DFT results

r2SCAN+U gives TiNi4GeO8 (Immm) (temperature: 300) (remark: without scattering by spins) a maximum directional κL at 300 K from the r2SCAN+U phonon Boltzmann transport equation of 10.81 W/(m K), a κl,avg (300 K, isotopically pure, BTE, r²SCAN+U) of 8.30 W/(m K), a r2SCAN+U phonon thermal conductivity in the a direction at 300 K from Boltzmann transport theory of 10.81 W/(m K), a lattice contribution to the thermal conductivity along b at 300 K (Peierls–Boltzmann equation, r2SCAN with a Hubbard U correction) of 6.76 W/(m K) and a κL along c at 300 K (r2SCAN+U, phonon BTE) of 6.91 W/(m K).